First-principles data

| Crystal | Space group | Method | Remark | Alloy formation enthalpy from the I41md parent compounds Ga2SSe2 and Al2SSe2 [meV per atom] |
|---|---|---|---|---|
| GaAlSSe2 | Cc | DFT-HSE06 | doubtful: it includes the strain energy of another functional's geometry | 2.145 |